r2SCAN on HSE06 geometries gives the Os<sub>Ge</sub> defect in argutite (germanium dioxide) (charge +1, spin 3/2, about D2h symmetry, nucleus: Ge with 6 O at 1.85 to 1.90 Å, 3.47 Å from the atom with the most spin, mean of 4 alike) (remark: the ground state is unsure) a quadrupole coupling eQVzz/h of ⁷³Ge of 14.4 MHz and a net spin on the atom (in its Voronoi cell) of 0.003 electrons.
RPBE//rev-vdW-DF2 predicts that the dissociation of adsorbed AlCl3 into adsorbed AlCl2 and Cl on Al/Sc-terminated Al3Sc(111) with 7.7 preadsorbed Br atoms per nm² (1.16 nm² cell) (remark: the saddle has no imaginary mode on a rigid slab; it binds differently on the clean surface) has an energy of the transition state less that on the clean surface, both relative to the gas of 3.13 eV.
ωB97M-V with measured sublimation enthalpies gives the reaction 1/3 AlH3(N(CH3)3)(g) + 1/4 [CuCl]4(g) → Cu(s) + 1/3 AlCl3(g) + 1/3 N(CH3)3(g) + 1/2 H2(g) (remark: this method missed its lab check) a reaction enthalpy at 298 K of -0.97 eV.
RPBE//rev-vdW-DF2 predicts that the surface reaction CH<sub>3</sub>CHCH<sub>2</sub>* → CH<sub>3</sub>CCH<sub>2</sub>* + H* over η2-CuAl(001) (Al/Cu termination, b < c < a setting) (remark: not checked against measurements) has a reaction energy (each species adsorbed separately) of 0.78 eV.
DFT (r2SCAN) gives the Hf<sub>Si</sub>-O<sub>i</sub> associate in α-quartz silica in P3<sub>2</sub>21 (global-minimum configuration found for each charge state) (remark: not checked against measurements) a lowest principal value of the elastic dipole (positive if it expands the crystal) (charge 0) of 2.3 eV, a middle principal value of the elastic dipole (positive if it expands the crystal) (charge 0) of 8.4 eV and a highest principal value of the elastic dipole (positive if it expands the crystal) (charge 0) of 10.2 eV.
DFT (r2SCAN) predicts that an O atom (bonded to 3 In and 1 Zn; 2.87 Å from the defect) at interstitial H (charge +1; as a hydroxyl; nearest metals Zn at 2.4 Å, Zn at 2.5 Å, Zn at 2.5 Å, In at 2.8 Å and Zn at 2.9 Å) in non-crystalline In-Zn oxide of metal composition In:Zn = 2:1 (remark: such values missed their lab check; a learned potential made the glass) has a quadrupole coupling C_Q of ¹⁷O of -1.85 MHz and a field-gradient asymmetry η of 0.64.
harmonic transition-state theory on rev-vdW-DF2 gives the reaction Al(hfac)* → Al* + hfac* on Al-terminated θ-CuAl2(001) precovered with 8.2 F per nm² (1.83 nm² cell, hfac: hexafluoroacetylacetonate) (remark: this method missed its lab check on clean surfaces' barriers; the surface itself rearranges; the layer rearranges into a lower form than its reference; an adsorbed state may be short-lived; the barrier may be too high, as the path starts above the reactants' lowest state; the layer rearranges into a higher form than its reference, and a lower one may exist; may include a further rebuilding of the surface) a log10 of the backward rate constant in s⁻¹ (300 °C, per site at unit coverages) of 0.7.
r2SCAN+rVV10 gives the reaction Si-O + NH3 → Si-NH2 + H-O of one molecule with one Si-O bond in amorphous CaMgSi2O6 (at one 1.6 Å bond picked as typical, with the attacked Si bonded to 4 O, and the leaving O to 1 Si, 1 Mg and 1 Ca at angles of 118° and 144° to the bond, at the transition state) (remark: a learned potential made the glass; other bonds change too; leaves out any barrier to the bond's final parting) a Bader charge of the attacked Si of 3.21 e, a Bader charge of the leaving O of -1.52 e, a Bader charge of the molecule's N of -1.45 e and a Bader charge of the transferred H of 0.65 e.